Task: estimate the r2SCAN result for BaZn2In2 [I4/mmm].
Answer: reflectance (450 nm) 57 %, reflectance (550 nm) 53 %, reflectance (633 nm) 59 % and reflectance (650 nm) 59 %

Q: What does r2SCAN give for YNiAl4 [Pmma, orthorhombic]?
A: The reflectance (450 nm) is 58 %, the reflectance (550 nm) is 61 %, the reflectance (633 nm) is 62 % and the reflectance (650 nm) is 62 %.

Task: estimate the r2SCAN result for Nb6O13 [C2/m, monoclinic].
Answer: reflectance (450 nm) 12 %, reflectance (550 nm) 18 %, reflectance (633 nm) 28 % and reflectance (650 nm) 29 %

Task: estimate the r2SCAN result for Sc6GeSb2Se3 [C2/m, monoclinic].
Answer: reflectance (450 nm) 38 %, reflectance (550 nm) 38 %, reflectance (633 nm) 38 % and reflectance (650 nm) 38 %

Q: What does r2SCAN give for Y4AgS2 [Cmcm, orthorhombic]?
A: The reflectance (450 nm) is 34 %, the reflectance (550 nm) is 39 %, the reflectance (633 nm) is 38 % and the reflectance (650 nm) is 41 %.

Task: estimate the r2SCAN result for ScRuRhAl [F-43m].
Answer: reflectance (450 nm) 38 %, reflectance (550 nm) 47 %, reflectance (633 nm) 51 % and reflectance (650 nm) 51 %

Q: What does r2SCAN give for La3InAl2 [P-3m1, trigonal]?
A: The reflectance (450 nm) is 66 %, the reflectance (550 nm) is 59 %, the reflectance (633 nm) is 57 % and the reflectance (650 nm) is 59 %.

Task: estimate the r2SCAN result for Ca2NiPd3As4 [P-4m2, tetragonal].
Answer: reflectance (450 nm) 31 %, reflectance (550 nm) 47 %, reflectance (633 nm) 62 % and reflectance (650 nm) 64 %

Q: What does r2SCAN+rVV10 give for Sr2C2I [P-1, triclinic]?
A: The reflectance (450 nm) is 9 %, the reflectance (550 nm) is 11 %, the reflectance (633 nm) is 22 % and the reflectance (650 nm) is 23 %.

Task: estimate the r2SCAN result for CuGaSn [R-3m, rhombohedral].
Answer: reflectance (450 nm) 81 %, reflectance (550 nm) 82 %, reflectance (633 nm) 81 % and reflectance (650 nm) 80 %

Q: What does r2SCAN give for FeAgGa [P4/nmm, tetragonal]?
A: The reflectance (450 nm) is 48 %, the reflectance (550 nm) is 49 %, the reflectance (633 nm) is 53 % and the reflectance (650 nm) is 52 %.

Task: estimate the r2SCAN result for NiPt2In4 [R-3m, rhombohedral].
Answer: reflectance (450 nm) 55 %, reflectance (550 nm) 63 %, reflectance (633 nm) 65 % and reflectance (650 nm) 65 %